Calculated properties

Within r2SCAN+rVV10, an In atom (bonded to 3 C, and to O of the surface) of intact adsorbed InMe3 on hydroxylated m-ZrO2(-111) at a bridging OH coverage of 4.5 nm⁻² (coverage 0.75 per nm²) (remark: a bond of the surface opens) is found to have a d_min(In–C) of 2.18 Å, a longest In–C bond of 2.26 Å, an adsorbate–surface In–O bond length of 2.23 Å and a height above the topmost non-hydrogen atom of the adsorbate-free surface of 1.7 Å.